Computed values

RbSn2Cl5 [#140] by r²SCAN+rVV10 (remark: or more) => effective electron mass mn* in the direction of largest mass 50 m_0